First-principles data

According to r2SCAN+rVV10, the reaction OH* + AcOH → OAc* + H2O (surface group's replacement) on hydroxyl-covered (0001) face of hexagonal La2O3 with an areal density of 10.0 OH nm⁻² (1.20 nm² surface cell) (remark: the product isn't quite the equation's) has a new La-O bond length in the product of 2.53 Å.
According to HSE06 on r2SCAN+rVV10 geometries, a (110) superlattice of perovskite SrZrO3 and BaZrO3 (1 and 1 cation planes in turn, stress-free) (remark: not checked against measurements) has a formation energy relative to 0.5 perovskite SrZrO3 + 0.5 perovskite BaZrO3 of 53.8 meV per formula unit.